Calculated properties

An O atom (bonded to 3 Ga; 2.64 Å from the defect) at an O vacancy holding one H (charge +1; as H on metal; the missing O was bonded to 2 Ga and 1 Zn; nearest metals Ga at 1.8 Å, Zn at 2.0 Å, Ga at 2.8 Å, Ga at 3.5 Å and Ga at 3.6 Å) in amorphous Ga-Zn oxide (Ga:Zn = 1:1) was studied in HSE06 on r2SCAN geometries (remark: such values missed their lab check; a learned potential made the glass), where its ¹⁷O quadrupolar coupling constant C_Q equals 4.27 MHz. C at the Σ19 (116)[1-10] symmetric tilt grain boundary in bcc W (interstitial, 1.62 solute atoms per nm²) was studied in PBEsol + Landauer transport (remark: the same calculation in r2SCAN missed its lab check on pure metals' clean boundaries; the functionals differ widely on the added resistance; may not be converged), where its change in specific resistance relative to the clean grain boundary equals -0.11 fΩ m², its specific resistance (resistance × area) equals 1.07 fΩ m², its ⟨R⟩, average electron reflection probability equals 50.7 % and its Landauer conductance per unit area equals 0.4734 ×10¹⁵ S/m².